Ni₂Ag₃Cu₂Ga in Pmmm, external pressure of 3 GPa by PBE → maximum distance from Cu to its first-shell neighbors 2.767 angstrom, relative volume change -2.268 %
CuZn₂As₂O₈ in P1̄ by PBEsol → maximum distance from Cu to its first-shell neighbors 1.983 angstrom